DFT results

| Formula | Symmetry | System | Method | Remark | Result |
|---|---|---|---|---|---|
| Li2TiS3 | P-1 | - | r2SCAN | - | clamped-ion dielectric permittivity ε(∞) 8.94; frequency of the lowest-lying optic mode at the zone centre 52 cm^-1; highest optical phonon frequency for q → 0 including the nonanalytic term 417 cm^-1; lowest IR-active phonon frequency 119 cm^-1; Δn(0) 3.72 |
| Sn27O52 | P2/m | gap: G0W0, wavelength: 589, thickness: 500 | r2SCAN with independent particles and G0W0's gap, where absorption reaches 1 per μm | by direct transitions alone, 1.94 eV above the indirect gap | E(α = 1 μm⁻¹) 3.88 eV |